When an O atom (bonded to 1 In and 2 Zn at 1.94 to 2.04 Å) in amorphous phase of In-Ga-Zn-O with 2:2:1 cation stoichiometry (defect-free, quenched sample 8) is calculated with r2SCAN with semicore states (remark: such values missed their lab check; a learned potential made the glass), the ¹⁷O quadrupolar coupling constant C_Q is 4.72 MHz.

When an O atom (bonded to 1 Ga and 2 Zn; 3.16 Å from the defect) at interstitial H (charge -1; as H on metal; nearest metals Zn at 1.6 Å, Zn at 1.7 Å, Zn at 3.0 Å, Ga at 3.1 Å and Zn at 3.2 Å) in InGaZnO4 in the amorphous state is calculated with DFT (r2SCAN) (remark: such values missed their lab check; a learned potential made the glass; usually not the lowest form at this charge), the ¹⁷O quadrupolar coupling constant C_Q is 3.79 MHz and the electric field gradient asymmetry parameter is 0.60.

When an O atom (bonded to 3 Ga at 1.82 to 1.90 Å) in Ga2O3 in the amorphous state (defect-free, quenched sample 2) is calculated with r2SCAN with semicore states (remark: such values missed their lab check; a learned potential made the glass), the ¹⁷O quadrupolar coupling constant C_Q is 5.24 MHz.

We ran HSE06 on r2SCAN geometries on an O atom (bonded to 1 In and 2 Ga; 3.11 Å from the defect) at an O vacancy (charge +2; the missing O was bonded to 1 In, 1 Ga and 2 Zn; nearest metals Zn at 2.3 Å, In at 2.7 Å, Zn at 2.7 Å, Ga at 2.9 Å and Ga at 3.3 Å) in amorphous phase of In-Ga-Zn-O with 3:1:2 cation stoichiometry (remark: such values missed their lab check; a learned potential made the glass) and found that its ¹⁷O quadrupolar coupling constant C_Q is 5.46 MHz.

We ran LAK on r2SCAN geometries on an O atom (bonded to 1 Ga and 3 Zn; 3.55 Å from the defect) at interstitial H (charge -1; as a hydroxyl; nearest metals Zn at 2.4 Å, Ga at 2.4 Å, Zn at 2.6 Å, Ga at 2.9 Å and Zn at 3.2 Å) in amorphous phase of In-Ga-Zn-O with 1:3:6 cation stoichiometry (remark: such values missed their lab check; a learned potential made the glass; it may ionize in a larger cell; metals trap two of the electrons, and in HSE06 such forms are almost never as stable as charge +1) and found that its ¹⁷O quadrupolar coupling constant C_Q is -2.95 MHz.

We ran HSE06 on r2SCAN geometries on an O atom (bonded to 4 Zn; to 3 Zn without the defect; 3.64 Å from the defect) at an O vacancy (charge 0; the missing O was bonded to 4 Zn; nearest metals Zn at 1.4 Å, Zn at 1.9 Å, Zn at 1.9 Å, Ga at 3.3 Å and Zn at 3.5 Å) in gallium zinc oxide (amorphous, 1 Ga per 5 Zn) (remark: such values missed their lab check; a learned potential made the glass) and found that its ¹⁷O quadrupolar coupling constant C_Q is 3.67 MHz.

When an O atom (bonded to 4 In; 2.96 Å from the defect) at interstitial H (charge +1; as a hydroxyl; nearest metals Zn at 2.3 Å, In at 2.6 Å, In at 2.7 Å, In at 2.9 Å and In at 2.9 Å) in amorphous phase of In-Ga-Zn-O with 2:1:1 cation stoichiometry is calculated with HSE06 on r2SCAN geometries (remark: such values missed their lab check; a learned potential made the glass), the ¹⁷O quadrupolar coupling constant C_Q is -2.80 MHz.

When an O atom (bonded to 1 In and 2 Zn; 3.63 Å from the defect) at an O vacancy (charge +2; the missing O was bonded to 2 In, 1 Ga and 1 Zn; nearest metals Ga at 2.1 Å, In at 2.4 Å, In at 2.5 Å, Zn at 2.7 Å and In at 3.0 Å) in amorphous phase of In-Ga-Zn-O with 4:2:3 cation stoichiometry is calculated with HSE06 on r2SCAN geometries (remark: such values missed their lab check; a learned potential made the glass), the ¹⁷O quadrupolar coupling constant C_Q is 5.71 MHz.

When an O atom (bonded to 2 In and 2 Zn; 2.98 Å from the defect) at an O vacancy holding two H (charge 0; as two H on metals; the missing O was bonded to 1 In and 3 Zn; nearest metals Zn at 1.8 Å, In at 2.1 Å, Zn at 2.1 Å, Zn at 2.6 Å and Zn at 3.5 Å) in amorphous phase of In-Ga-Zn-O with 1:1:2 cation stoichiometry is calculated with DFT (r2SCAN) (remark: such values missed their lab check; a learned potential made the glass), the ¹⁷O quadrupolar coupling constant C_Q is -3.25 MHz and the electric field gradient asymmetry parameter is 0.71.

When an O atom (neighbours Ga at 1.78 Å (which has 4 O), Zn at 1.91 Å (4 O), Zn at 1.93 Å (4 O); 2.27 Å from the defect) at an O vacancy holding one H (charge +1; as H on metal; the missing O was bonded to 2 Ga and 1 Zn; nearest metals Ga at 1.8 Å, Zn at 2.0 Å, Ga at 2.5 Å, Zn at 3.1 Å and Ga at 3.3 Å) in gallium zinc oxide (amorphous, 2 Ga per 1 Zn) is calculated with LAK on r2SCAN geometries (remark: such values missed their lab check; a learned potential made the glass), the ¹⁷O quadrupolar coupling constant C_Q is 4.67 MHz and the electric field gradient asymmetry parameter is 0.55.

We ran LAK on r2SCAN geometries on an O atom (bonded to 1 In and 3 Zn; 2.66 Å from the defect) at an O vacancy holding one H (charge +1; as H on metal; the missing O was bonded to 1 In and 3 Zn; nearest metals In at 2.0 Å, Zn at 2.1 Å, Zn at 2.2 Å, Zn at 2.7 Å and Zn at 3.2 Å) in amorphous phase of In-Ga-Zn-O with 3:1:1 cation stoichiometry (remark: such values missed their lab check; a learned potential made the glass) and found that its ¹⁷O quadrupolar coupling constant C_Q is 1.82 MHz.

We ran DFT (r2SCAN) on an O atom (bonded to 4 In; 3.58 Å from the defect) at an O vacancy holding one H (charge +1; as H on metal; the missing O was bonded to 3 In; nearest metals In at 2.3 Å, In at 2.7 Å, In at 2.8 Å, In at 2.8 Å and In at 3.6 Å) in In2O3 in the amorphous state (remark: such values missed their lab check; a learned potential made the glass) and found that its ¹⁷O quadrupolar coupling constant C_Q is -2.03 MHz and its electric field gradient asymmetry parameter is 0.76.

When an O atom (bonded to 2 In and 2 Zn; 3.08 Å from the defect) at interstitial H (charge -1; as H on metal; nearest metals In at 1.8 Å, In at 2.1 Å, Zn at 2.3 Å, In at 3.2 Å and In at 3.3 Å) in amorphous phase of In-Ga-Zn-O with 5:1:3 cation stoichiometry is calculated with LAK on r2SCAN geometries (remark: such values missed their lab check; a learned potential made the glass; usually not the lowest form at this charge; includes a lasting rearrangement of the glass), the ¹⁷O quadrupolar coupling constant C_Q is 1.17 MHz.

We ran DFT (r2SCAN) on an O atom (bonded to 1 Ga and 3 Zn; to 1 Ga and 2 Zn without the defect; 3.21 Å from the defect) at interstitial H (charge -1; as a hydroxyl; nearest metals Ga at 2.3 Å, Zn at 2.3 Å, Zn at 2.4 Å, Zn at 2.6 Å and Zn at 2.7 Å) in gallium zinc oxide (amorphous, 1 Ga per 2 Zn) (remark: such values missed their lab check; a learned potential made the glass; metals trap two of the electrons, and in HSE06 such forms are almost never as stable as charge +1; includes a lasting rearrangement of the glass) and found that its ¹⁷O quadrupolar coupling constant C_Q is -3.18 MHz and its electric field gradient asymmetry parameter is 0.29.

We ran LAK on r2SCAN geometries on an O atom (bonded to 4 In; 3.44 Å from the defect) at an O vacancy (charge 0; the missing O was bonded to 3 In; nearest metals In at 1.7 Å, In at 1.8 Å, In at 2.8 Å, In at 3.3 Å and In at 3.7 Å) in amorphous In-Zn oxide (In:Zn = 2:1) (remark: such values missed their lab check; a learned potential made the glass) and found that its ¹⁷O quadrupolar coupling constant C_Q is -1.98 MHz.

When an O atom (of a hydroxyl; neighbours In at 2.17 Å (which has 6 O), In at 2.28 Å (6 O), In at 2.46 Å (4 O); H at 1.051 Å; 1.05 Å from the defect) at interstitial H (charge -1; as a hydroxyl; nearest metals Zn at 2.4 Å, Zn at 2.5 Å, In at 2.6 Å, In at 2.6 Å and In at 2.7 Å) in amorphous phase of In-Ga-Zn-O with 2:1:3 cation stoichiometry is calculated with HSE06 on r2SCAN geometries (remark: such values missed their lab check; a learned potential made the glass; metals trap two of the electrons, and in HSE06 such forms are almost never as stable as charge +1; includes a lasting rearrangement of the glass; the sign means little, as η is near 1), the ¹⁷O quadrupolar coupling constant C_Q is 2.42 MHz and the electric field gradient asymmetry parameter is 0.73.

When an O atom (bonded to 1 In, 1 Ga and 1 Zn; 3.82 Å from the defect) at an O vacancy (charge +2; the missing O was bonded to 2 Ga and 1 Zn; nearest metals Zn at 1.6 Å, Ga at 2.4 Å, Ga at 2.7 Å, Zn at 3.5 Å and Ga at 3.5 Å) in amorphous phase of In-Ga-Zn-O with 2:3:1 cation stoichiometry is calculated with DFT (r2SCAN) (remark: such values missed their lab check; a learned potential made the glass), the ¹⁷O quadrupolar coupling constant C_Q is 3.88 MHz and the electric field gradient asymmetry parameter is 0.70.

We ran LAK on r2SCAN geometries on an O atom (bonded to 4 In; 2.93 Å from the defect) at interstitial H (charge +1; as a hydroxyl; nearest metals In at 2.5 Å, In at 2.6 Å, In at 2.6 Å, In at 2.9 Å and In at 3.1 Å) in amorphous In-Ga-Zn oxide (In:Ga:Zn = 10:1:1) (remark: such values missed their lab check; a learned potential made the glass) and found that its ¹⁷O quadrupolar coupling constant C_Q is 2.00 MHz.

We ran LAK on r2SCAN geometries on an O atom (bonded to 3 Ga at 1.85 to 1.93 Å) in amorphous phase of In-Ga-Zn-O with 1:3:2 cation stoichiometry (defect-free, quenched sample 2) (remark: such values missed their lab check; a learned potential made the glass) and found that its ¹⁷O quadrupolar coupling constant C_Q is 5.85 MHz.

We ran DFT (r2SCAN) on an O atom (bonded to 4 In at 2.18 to 2.35 Å) in amorphous In-Ga oxide (In:Ga = 1:1) (defect-free, quenched sample 1) (remark: such values missed their lab check; a learned potential made the glass) and found that its ¹⁷O quadrupolar coupling constant C_Q is 1.78 MHz and its electric field gradient asymmetry parameter is 0.66.

When an O atom (bonded to 3 In; 3.01 Å from the defect) at an O vacancy (charge 0; the missing O was bonded to 2 In and 1 Ga; nearest metals In at 1.7 Å, In at 1.8 Å, Ga at 2.4 Å, In at 3.0 Å and Ga at 3.4 Å) in amorphous phase of In-Ga-Zn-O with 3:2:1 cation stoichiometry is calculated with LAK on r2SCAN geometries (remark: such values missed their lab check; a learned potential made the glass), the ¹⁷O quadrupolar coupling constant C_Q is -3.56 MHz.

When an O atom (bonded to 1 In and 2 Ga; 2.62 Å from the defect) at an O vacancy holding two H (charge +2; as one H on metal and a hydroxyl; the missing O was bonded to 1 In and 3 Ga; nearest metals Ga at 1.9 Å, Ga at 2.2 Å, Ga at 2.3 Å, In at 2.5 Å and Ga at 3.6 Å) in indium gallium oxide (amorphous, 1 In per 5 Ga) is calculated with DFT (r2SCAN) (remark: such values missed their lab check; a learned potential made the glass), the ¹⁷O quadrupolar coupling constant C_Q is 5.80 MHz and the electric field gradient asymmetry parameter is 0.21.

We ran DFT (r2SCAN) on an O atom (bonded to 1 In and 2 Ga; 2.60 Å from the defect) at interstitial H (charge +1; as a hydroxyl; nearest metals Ga at 2.4 Å, Ga at 2.5 Å, In at 2.6 Å, In at 2.9 Å and In at 3.1 Å) in indium gallium oxide (amorphous, 1 In per 2 Ga) (remark: such values missed their lab check; a learned potential made the glass) and found that its ¹⁷O quadrupolar coupling constant C_Q is 6.13 MHz and its electric field gradient asymmetry parameter is 0.09.

When an O atom (bonded to 1 In and 3 Zn; to 1 In and 4 Zn without the defect; 2.43 Å from the defect) at an O vacancy (charge 0; the missing O was bonded to 2 In and 2 Zn; nearest metals Zn at 1.5 Å, In at 1.9 Å, In at 2.4 Å, Zn at 2.6 Å and Zn at 3.0 Å) in indium zinc oxide (amorphous, 1 In per 3 Zn) is calculated with HSE06 on r2SCAN geometries (remark: such values missed their lab check; a learned potential made the glass; it may ionize in a larger cell; includes a lasting rearrangement of the glass), the ¹⁷O quadrupolar coupling constant C_Q is 2.01 MHz.

We ran DFT (r2SCAN) on an O atom (bonded to 3 In and 1 Ga; to 2 In and 1 Ga without the defect; 2.67 Å from the defect) at interstitial H (charge -1; as H on metal; nearest metals Ga at 1.5 Å, In at 2.3 Å, In at 2.5 Å, In at 3.3 Å and Ga at 3.4 Å) in indium gallium oxide (amorphous, 3 In per 1 Ga) (remark: such values missed their lab check; a learned potential made the glass; usually not the lowest form at this charge; includes a lasting rearrangement of the glass) and found that its ¹⁷O quadrupolar coupling constant C_Q is -3.69 MHz and its electric field gradient asymmetry parameter is 0.37.

When an O atom (bonded to 3 In at 2.05 to 2.11 Å) in amorphous In-Zn oxide (In:Zn = 5:1) (defect-free, quenched sample 2) is calculated with HSE06 on r2SCAN geometries (remark: such values missed their lab check; a learned potential made the glass), the ¹⁷O quadrupolar coupling constant C_Q is 5.71 MHz.

We ran DFT (r2SCAN) on an O atom (bonded to 3 Ga; 3.52 Å from the defect) at interstitial H (charge -1; as a hydroxyl; nearest metals Ga at 2.3 Å, Zn at 2.8 Å, Ga at 3.0 Å, Ga at 3.1 Å and Ga at 3.1 Å) in gallium zinc oxide (amorphous, 5 Ga per 1 Zn) (remark: such values missed their lab check; a learned potential made the glass; metals trap two of the electrons, and in HSE06 such forms are almost never as stable as charge +1) and found that its ¹⁷O quadrupolar coupling constant C_Q is 6.11 MHz and its electric field gradient asymmetry parameter is 0.13.